Calculated properties

Crystal & Case & Method & Local magnetic moment on the Co atom in charge state +1, within its PAW sphere [μ_B] & Local magnetic moment on the Co atom in charge state 0, within its PAW sphere [μ_B] & Local magnetic moment on the Co atom in charge state -1, within its PAW sphere [μ_B] & Local magnetic moment on the Co atom in charge state -3, within its PAW sphere [μ_B] \\
\hline
ferroelectric lithium metatantalate & Co atom occupying a Ta lattice site & r2SCAN & 1.48 & 1.29 & 0.87 & 2.66 \\